Relaxed structures from a DFT study of the reaction (CH3)2NNH2* → CH3N(CH2)NH2* + H* on Ir(111) precovered with 2.9 CH2CHCH2 per nm²

They can include metastable forms and reference structures, such as a clean host or a free molecule. Learned potentials proposed many of the starting structures, and made any amorphous part.

A slab (C9H15Ir96), relaxed in rev-vdW-DF2 with the first 64 atoms held:
120
Lattice="10.9144 0 0 -5.4572 9.4522 0 0 0 27.5" pbc="T T F"
Ir 1.364 0.788 6
Ir 4.093 0.788 6
Ir 6.822 0.788 6
Ir 9.55 0.788 6
Ir 0 3.151 6
Ir 2.729 3.151 6
Ir 5.457 3.151 6
Ir 8.186 3.151 6
Ir -1.364 5.514 6
Ir 1.364 5.514 6
Ir 4.093 5.514 6
Ir 6.822 5.514 6
Ir -2.729 7.877 6
Ir 0 7.877 6
Ir 2.729 7.877 6
Ir 5.457 7.877 6
Ir 0 0 8.228
Ir 2.729 0 8.228
Ir 5.457 0 8.228
Ir 8.186 0 8.228
Ir -1.364 2.363 8.228
Ir 1.364 2.363 8.228
Ir 4.093 2.363 8.228
Ir 6.822 2.363 8.228
Ir -2.729 4.726 8.228
Ir 0 4.726 8.228
Ir 2.729 4.726 8.228
Ir 5.457 4.726 8.228
Ir -4.093 7.089 8.228
Ir -1.364 7.089 8.228
Ir 1.364 7.089 8.228
Ir 4.093 7.089 8.228
Ir 0 1.575 10.456
Ir 2.729 1.575 10.456
Ir 5.457 1.575 10.456
Ir 8.186 1.575 10.456
Ir -1.364 3.938 10.456
Ir 1.364 3.938 10.456
Ir 4.093 3.938 10.456
Ir 6.822 3.938 10.456
Ir -2.729 6.301 10.456
Ir 0 6.301 10.456
Ir 2.729 6.301 10.456
Ir 5.457 6.301 10.456
Ir -4.093 8.665 10.456
Ir -1.364 8.665 10.456
Ir 1.364 8.665 10.456
Ir 4.093 8.665 10.456
Ir 1.364 0.788 12.684
Ir 4.093 0.788 12.684
Ir 6.822 0.788 12.684
Ir 9.55 0.788 12.684
Ir 0 3.151 12.684
Ir 2.729 3.151 12.684
Ir 5.457 3.151 12.684
Ir 8.186 3.151 12.684
Ir -1.364 5.514 12.684
Ir 1.364 5.514 12.684
Ir 4.093 5.514 12.684
Ir 6.822 5.514 12.684
Ir -2.729 7.877 12.684
Ir 0 7.877 12.684
Ir 2.729 7.877 12.684
Ir 5.457 7.877 12.684
Ir 0.012 -0.001 14.932
Ir 1.359 2.35 14.904
Ir 4.099 2.34 14.895
Ir -1.36 2.367 14.903
Ir 6.823 2.354 14.911
Ir -2.726 4.726 14.931
Ir -0.009 4.729 14.893
Ir 2.736 4.721 14.91
Ir 5.473 4.719 14.899
Ir -4.079 7.09 14.914
Ir -1.361 7.09 14.92
Ir 1.372 7.097 14.898
Ir 4.116 7.098 14.9
Ir -2.723 9.439 14.913
Ir 0.006 9.441 14.932
Ir 2.739 9.447 14.903
Ir 8.197 1.567 17.019
Ir 0.053 6.306 17.048
Ir 2.709 1.594 17.051
Ir 1.374 3.95 17.075
Ir 4.092 3.921 17.072
Ir 2.753 6.287 17.076
Ir 5.464 6.255 17.051
Ir -4.082 8.624 17.15
Ir -0.012 1.608 17.166
Ir 5.456 1.558 17.177
Ir 6.806 3.901 17.17
Ir -1.36 3.951 17.174
Ir -2.69 6.309 17.153
Ir -1.387 8.679 17.151
Ir 1.418 8.652 17.168
Ir 4.118 8.659 17.175
C 5.477 0.656 19.17
C -0.421 1.144 19.206
C 7.43 3.751 19.203
C -2.131 4.38 19.171
C -2.193 5.867 19.182
C -4.7 8.417 19.181
C 4.898 9.11 19.169
C 1.235 9.244 19.205
C -1.241 9.317 19.185
H 3.343 0.461 19.488
H 7.44 2.707 19.545
H -1.24 6.329 19.478
H 6.133 7.359 19.474
H 7.594 0.317 19.552
H 9.591 1.661 19.559
H 0.457 1.499 19.771
H 5.494 1.56 19.804
H -1.355 3.918 19.806
H 6.681 4.323 19.776
H -3.019 6.287 19.783
H 1.107 8.308 19.775
H -1.191 8.39 19.781
H 4.108 8.67 19.803
H -3.924 8.917 19.785
